1. Sb3 Sr2 [P2_1/c, no. 14]: r2SCAN+rVV10 shifted to the HSE06 gap calculated onset above band gap 0.31 eV, onset of direct absorption at 10 per μm 0.88 eV, direct absorption at 589 nm 49 per μm, efficiency of an ideal solar cell 0.5 μm thick by direct absorption 10.7 %
2. Bi5 O9 Sr1 [P1, no. 1]: r2SCAN+rVV10 shifted to the HSE06 gap calculated onset above band gap 0.03 eV, onset of direct absorption at 10 per μm 1.68 eV, direct absorption at 589 nm 3.1 per μm, efficiency of an ideal solar cell 0.5 μm thick by direct absorption 28.7 %
3. Bi1 F1 Rb4 [Cmcm, no. 63]: r2SCAN shifted to the HSE06 gap + SOC calculated onset above band gap 0.15 eV, onset of direct absorption at 10 per μm 1.47 eV, direct absorption at 589 nm 23 per μm, efficiency of an ideal solar cell 0.5 μm thick by direct absorption 8.3 %
4. Cu2 S1 Se1 Te1 Zr1 [C2/m, no. 12]: r2SCAN shifted to the HSE06 gap calculated onset above band gap 0.33 eV, onset of direct absorption at 10 per μm 1.92 eV, direct absorption at 589 nm 13 per μm, efficiency of an ideal solar cell 0.5 μm thick by direct absorption 18.5 %
5. La4 N2 S3 [Pnnm, no. 58]: r2SCAN shifted to the HSE06 gap calculated onset above band gap 0.67 eV, onset of direct absorption at 10 per μm 3.31 eV, direct absorption at 589 nm 0.00 per μm, efficiency of an ideal solar cell 0.5 μm thick by direct absorption 7.1 %
6. Cu2ZnSnS4 (CZTS) [P-42c, no. 112]: r2SCAN shifted to the HSE06 gap calculated onset above band gap 0.05 eV, onset of direct absorption at 10 per μm 2.19 eV, direct absorption at 589 nm 8.7 per μm, efficiency of an ideal solar cell 0.5 μm thick by direct absorption 31.7 %
7. F19 Fe10 O1 [Amm2, no. 38]: r2SCAN+U shifted to the HSE06 gap calculated onset above band gap 1.50 eV, onset of direct absorption at 10 per μm 3.36 eV, direct absorption at 589 nm 0.00 per μm, efficiency of an ideal solar cell 0.5 μm thick by direct absorption 3.4 %
8. Cs1 K1 Sb1 Tl1 [Amm2, no. 38]: r2SCAN+rVV10 shifted to the HSE06 gap calculated onset above band gap 0.04 eV, onset of direct absorption at 10 per μm 1.39 eV, direct absorption at 589 nm 21 per μm, efficiency of an ideal solar cell 0.5 μm thick by direct absorption 20.9 %
9. SrZnPoO [P63mc]: r2SCAN shifted to the HSE06 gap calculated onset above band gap 0.03 eV, onset of direct absorption at 10 per μm 3.17 eV, direct absorption at 589 nm 3.8 per μm, efficiency of an ideal solar cell 0.5 μm thick by direct absorption 28.0 %
10. AgMg2GaTe4 [I-42m]: r2SCAN+rVV10 shifted to the HSE06 gap calculated onset above band gap 0.10 eV, onset of direct absorption at 10 per μm 2.75 eV, direct absorption at 589 nm 0.00 per μm, efficiency of an ideal solar cell 0.5 μm thick by direct absorption 16.6 %
11. Ag2CrO5 [C2/c]: r2SCAN shifted to the HSE06 gap calculated onset above band gap 0.05 eV, onset of direct absorption at 10 per μm 0.85 eV, direct absorption at 589 nm 23 per μm, efficiency of an ideal solar cell 0.5 μm thick by direct absorption 24.8 %
12. Cs1 Li1 S3 Zr1 [Cmcm, no. 63]: r2SCAN shifted to the HSE06 gap calculated onset above band gap 0.28 eV, onset of direct absorption at 10 per μm 2.84 eV, direct absorption at 589 nm 0.00 per μm, efficiency of an ideal solar cell 0.5 μm thick by direct absorption 11.2 %
13. Ag1 Np4 O12 [P-1, no. 2]: r2SCAN shifted to the HSE06 gap calculated onset above band gap 0.16 eV, onset of direct absorption at 10 per μm 3.16 eV, direct absorption at 589 nm 0.00 per μm, efficiency of an ideal solar cell 0.5 μm thick by direct absorption 8.2 %
14. Ba4 Sr1 Te5 [I4/mmm, no. 139]: r2SCAN shifted to the HSE06 gap + SOC calculated onset above band gap 0.39 eV, onset of direct absorption at 10 per μm 2.98 eV, direct absorption at 589 nm 0.013 per μm, efficiency of an ideal solar cell 0.5 μm thick by direct absorption 12.1 %
15. K2Pb(BO3)2 [R-3m]: r2SCAN shifted to the HSE06 gap calculated onset above band gap 1.42 eV, onset of direct absorption at 10 per μm 4.04 eV, direct absorption at 589 nm 0.00 per μm, efficiency of an ideal solar cell 0.5 μm thick by direct absorption 1.4 %
16. Ag1 Ba1 Ho1 S1 Se2 [Cmcm, no. 63]: r2SCAN+rVV10 shifted to the HSE06 gap (remark: 4f levels left out) calculated onset above band gap 0.55 eV, onset of direct absorption at 10 per μm 3.66 eV, direct absorption at 589 nm 0.00 per μm, efficiency of an ideal solar cell 0.5 μm thick by direct absorption 6.9 %